DFT results

orthorhombic La2AgIn3 (Pmm2); DFT (r2SCAN); maximum ρλ over the transport axes: 44.8 ×10⁻¹⁶ Ω m²; spin polarization of the current: -17 %
trigonal Ba2IrGa6 (P-3m1); DFT (r2SCAN); maximum ρλ over the transport axes: 26.5 ×10⁻¹⁶ Ω m²
monoclinic La3Ni2Cu4 (C2/m); DFT (r2SCAN); maximum ρλ over the transport axes: 17.1 ×10⁻¹⁶ Ω m²
tetragonal MoRh2Pt6 (P42/mnm); DFT (r2SCAN); maximum ρλ over the transport axes: 10.3 ×10⁻¹⁶ Ω m²
hexagonal MgTa3S6 (P6322); DFT (r2SCAN); maximum ρλ over the transport axes: 77.8 ×10⁻¹⁶ Ω m²
monoclinic Eu5O4(SeO3)2I3 (C2/m); DFT (r2SCAN); maximum ρλ over the transport axes: 608 ×10⁻¹⁶ Ω m²; spin polarization of the current: 100 %
tetragonal PdPt5 (P4/mmm); DFT (r2SCAN); maximum ρλ over the transport axes: 4.95 ×10⁻¹⁶ Ω m²; spin polarization of the current: -5 %
tetragonal bismuth dioxide (P42/mnm); DFT (r2SCAN); maximum ρλ over the transport axes: 19.7 ×10⁻¹⁶ Ω m²
monoclinic La2Cu3Ga2 (C2/m); DFT (r2SCAN); maximum ρλ over the transport axes: 24.8 ×10⁻¹⁶ Ω m²
orthorhombic Sc6Ni2Si (Immm); DFT (r2SCAN); maximum ρλ over the transport axes: 44.4 ×10⁻¹⁶ Ω m²
hexagonal Ca6PdSi2 (P-62m); DFT (r2SCAN); maximum ρλ over the transport axes: 49.4 ×10⁻¹⁶ Ω m²; spin polarization of the current: 21 %
tetragonal FePd9Al2 (P4/mmm); DFT (r2SCAN); maximum ρλ over the transport axes: 32.4 ×10⁻¹⁶ Ω m²
tetragonal La2RuIr3As4 (P-4m2); DFT (r2SCAN); maximum ρλ over the transport axes: 48.3 ×10⁻¹⁶ Ω m²
tetragonal MgIn4 (P4/mmm); DFT (r2SCAN); maximum ρλ over the transport axes: 12.4 ×10⁻¹⁶ Ω m²
tetragonal Mg2NiRh (P4/mmm); DFT (r2SCAN); maximum ρλ over the transport axes: 16.0 ×10⁻¹⁶ Ω m²
tetragonal La2Ni3PtSb4 (P-4m2); DFT (r2SCAN); maximum ρλ over the transport axes: 32.4 ×10⁻¹⁶ Ω m²
orthorhombic Zr3SnO (Cmcm); DFT (r2SCAN); maximum ρλ over the transport axes: 27.9 ×10⁻¹⁶ Ω m²
Ba2InGaN (P21/m); r²SCAN+rVV10; maximum ρλ over the transport axes: 295 ×10⁻¹⁶ Ω m²
orthorhombic Pt3Bi2Sb (Cmcm); DFT (r2SCAN); maximum ρλ over the transport axes: 13.6 ×10⁻¹⁶ Ω m²
YbAg3Al2 (Cmmm); DFT (r2SCAN); maximum ρλ over the transport axes: 15.5 ×10⁻¹⁶ Ω m²
tetragonal Ca2Au3AlGe4 (P-4m2); DFT (r2SCAN); maximum ρλ over the transport axes: 54.9 ×10⁻¹⁶ Ω m²
tetragonal Y2Ir4GeSi3 (P-4m2); DFT (r2SCAN); maximum ρλ over the transport axes: 51.4 ×10⁻¹⁶ Ω m²
orthorhombic YIn (Cmcm); DFT (r2SCAN); maximum ρλ over the transport axes: 32.1 ×10⁻¹⁶ Ω m²; spin polarization of the current: 32 %
rhombohedral Cu2MnTi3S8 (R-3m); DFT (r2SCAN); maximum ρλ over the transport axes: 47.4 ×10⁻¹⁶ Ω m²; spin polarization of the current: 71 %
monoclinic Sr3PdGa3 (C2/m); DFT (r2SCAN); maximum ρλ over the transport axes: 57.0 ×10⁻¹⁶ Ω m²
hexagonal CaAlSn (P63/mmc); DFT (r2SCAN); maximum ρλ over the transport axes: 144 ×10⁻¹⁶ Ω m²
orthorhombic Sc2Zn3Ge (Fmmm); DFT (r2SCAN); maximum ρλ over the transport axes: 21.4 ×10⁻¹⁶ Ω m²; spin polarization of the current: 19 %
orthorhombic Ba2In3Bi4 (Cmce); r²SCAN+rVV10; maximum ρλ over the transport axes: 76.0 ×10⁻¹⁶ Ω m²
hexagonal ZrTi6Sb6 (P6/mmm); DFT (r2SCAN); maximum ρλ over the transport axes: 26.3 ×10⁻¹⁶ Ω m²
trigonal Ba2NiZn6 (P-3m1); DFT (r2SCAN); maximum ρλ over the transport axes: 20.8 ×10⁻¹⁶ Ω m²
TiGe (Cmcm); DFT (r2SCAN); maximum ρλ over the transport axes: 24.4 ×10⁻¹⁶ Ω m²
orthorhombic V3Mn5 (Cmmm); DFT (r2SCAN); maximum ρλ over the transport axes: 20.5 ×10⁻¹⁶ Ω m²; spin polarization of the current: 98 %